PET-OMat-S (machine-learned potential) gives AlIn2Sb3 (I-4m2) a Hill-averaged shear modulus GH of 20.26 GPa, an E_VRH of 51.96 GPa, an elastic tensor component C11 of 70.90 GPa, an elastic tensor component C12 of 17.40 GPa, an elastic tensor component C13 of 31.18 GPa and an elastic tensor component C33 of 56.91 GPa.

PBEsol gives ZrCaO2Se (P4/mmm) a Hill-averaged shear modulus GH of 59.14 GPa, an E_VRH of 150.4 GPa, an elastic tensor component C11 of 316.5 GPa, an elastic tensor component C12 of 82.08 GPa and an elastic tensor component C13 of 27.02 GPa.